First-principles data

| formula | space group | theory | remark | result | experiment |
|---|---|---|---|---|---|
| PtSnS | Pca21, no. 29 | HSE06 | - | computed band gap 0.94 eV | - |
| NbMoSe4 | Pm | r2SCAN+rVV10 | - | formation energy -0.87 eV/atom | - |
| Li7Ge2AsO10 | C2/m, no. 12 | r2SCAN | - | mean atomic volume 8.3 Å^3/atom | - |
| CsBiF6 (cesium hexafluorobismuthate) | R-3, no. 148 | PBE | - | theoretical density 4.43 g/cc; decomposition energy ΔEd (compound minus competing phases) -225 meV per atom; cohesive energy Ec 3.51 eV/atom | - |
| PrMn2Sb3O12 | P3 | r2SCAN | 4f moments left out; the magnetic order is undecided | maximum local magnetic moment 4.17 μB; saturation magnetic polarisation Js 0.10 T; min(E_non-FM) − EFM -6 meV per magnetic atom | - |
| MnIr2Al4 | R-3m, no. 166 | r2SCAN | - | computed band gap 0.00 eV | - |
| Cd2Os(CN)6 | P-31m | r2SCAN | - | net spin moment 0.00 μB per atom | - |
| K2NiF4-type potassium tetrafluoromanganate(II) | - | HSE06 | - | computed band gap 4.78 eV | - |
| chalcopyrite copper aluminum sulfide | - | r2SCAN | - | net spin moment 0.00 μB per atom | - |
| MnO(OH) (manganese(III) oxyhydroxide) | Cmc21, no. 36 | r2SCAN+U+rVV10 | - | formation energy -1.65 eV/atom | MnO(OH) (monoclinic, P21/c): formation enthalpy -577 kJ/mol (298 K) |
| Mn5IrSn2 | P4/mmm, no. 123 | r2SCAN | - | maximum local magnetic moment 3.98 μB; saturation magnetic polarisation Js 0.00 T; magnitude of the spin polarization at the Fermi level 0.0 %; min(E_non-FM) − EFM -153 meV per magnetic atom | - |
| TaNbO2F6 | C2 | r2SCAN+rVV10 | - | theoretical density 5.23 g/cc; cohesive energy Ec 5.94 eV/atom | - |
| CsAg3Te2 | C2/m, no. 12 | HSE06 | - | computed minimum direct band gap 1.08 eV | - |
| LiNiMn3F12 | Fdd2, no. 43 | r2SCAN+U | the magnetic order is undecided | net spin moment 0.82 μB per atom | - |
| B2 LuRh | - | PBE | - | net spin moment 0.00 μB per atom | - |
| Ni3PtGa4 | R3, no. 146 | r2SCAN | - | theoretical density 10.38 g/cc; decomposition energy ΔEd (compound minus competing phases) 7 meV per atom; cohesive energy Ec 4.34 eV/atom; D(EF) 0.29 per eV per atom | - |